Computed values

* TiNb5Mo6 (Immm), neutral Mo monovacancy (next to 6 Nb and 2 Ti), 24-atom simulation cell: hybrid DFT (HSE06) electronic DOS in a window of about ±0.4 eV centered on the Fermi energy 0.782 states/eV per atom
* Tl2WCl4Br2 (C2/m), neutral Cl-on-Br antisite defect, 36-atom simulation cell: DFT (PBEsol) electronic DOS in a window of about ±0.4 eV centered on the Fermi energy 0.766 states/eV per atom
* Sc3Rh2In3 (P-62m), Zn dopant on an In site, substitution level 1/9: hybrid DFT (HSE06) electronic DOS in a window of about ±0.4 eV centered on the Fermi energy 0.484 states/eV per atom
* Ga4Al2N3As3 (R3): hybrid DFT (HSE06) electronic DOS in a window of about ±0.4 eV centered on the Fermi energy 0.078 states/eV per atom
* Ca2GaBi4 (I4/mmm), neutral Bi-on-Ca antisite defect, 28-atom simulation cell: HISS electronic DOS in a window of about ±0.4 eV centered on the Fermi energy 0.344 states/eV per atom
* AuCu5 (P-62m): hybrid DFT (HSE06) electronic DOS in a window of about ±0.4 eV centered on the Fermi energy 0.244 states/eV per atom
* Ca2PdPtAu2Al4 (Amm2): DFT (PBEsol) electronic DOS in a window of about ±0.4 eV centered on the Fermi energy 0.477 states/eV per atom, G_Hill 22.86 GPa, Hill-averaged Young's modulus 63.36 GPa, max. Γ phonon freq. (computed cell) 359.9 cm^-1, mixing enthalpy with respect to I4mm CaPtAuAl2 and I4mm CaPdAuAl2 -0.594 meV per atom, Voigt-Reuss-Hill Poisson ratio ν_VRH 0.386
* Mn3Sn (P63/mmc), Bi dopant on a Sn site, substitution level 1/6: TM electronic DOS in a window of about ±0.4 eV centered on the Fermi energy 0.835 states/eV per atom, spin polarization near the Fermi level 11.53 %, total magnetic moment per cell 30.2 μB, largest on-site spin moment 1.735 μB
* V3C2 (Cmcm): DFT (r2SCAN) electronic DOS in a window of about ±0.4 eV centered on the Fermi energy 0.475 states/eV per atom
* Ba7BiSb2O2 (I4/mmm), neutral O monovacancy, 24-atom simulation cell: optPBE-vdW electronic DOS in a window of about ±0.4 eV centered on the Fermi energy 0.721 states/eV per atom
* Hf8C3N3S2 (P-3m1), neutral C-on-S antisite defect, 48-atom simulation cell: DFT (PBEsol) electronic DOS in a window of about ±0.4 eV centered on the Fermi energy 0.257 states/eV per atom
* Ni5GaBi (P4/mmm), neutral Bi-on-Ni antisite (12-fold site), 28-atom cell: r2SCAN+rVV10 electronic DOS in a window of about ±0.4 eV centered on the Fermi energy 0.549 states/eV per atom
* Pd4AuIn3 (P4/mmm), neutral In monovacancy (site 3 of 3), 32-atom simulation cell: DFT (PBEsol) electronic DOS in a window of about ±0.4 eV centered on the Fermi energy 0.390 states/eV per atom
* Ru7CoAl8 (Cmmm): HISS electronic DOS in a window of about ±0.4 eV centered on the Fermi energy 0.491 states/eV per atom
* TaPt12Al3 (P4/mmm), neutral Al monovacancy (site 2 of 2), 32-atom simulation cell: DFT (r2SCAN) electronic DOS in a window of about ±0.4 eV centered on the Fermi energy 0.540 states/eV per atom
* HfZr3CN3 (P4mm), neutral Zr monovacancy (next to 4 C and 2 N), 32-atom simulation cell: DFT (r2SCAN) electronic DOS in a window of about ±0.4 eV centered on the Fermi energy 0.207 states/eV per atom